1. Ba3Cu2O5, (010) surface slab, thickness: approx. 8 Å, indexing: ordered cell, substitution: Pb for outermost Ba: r2SCAN (remark: doubtful) ionization energy 3.63 eV
2. orthorhombic Sc2InN3 (001) surface [Cmcm, No. 63], slab thickness = 6.8 Å: HSE06 ionization energy 4.64 eV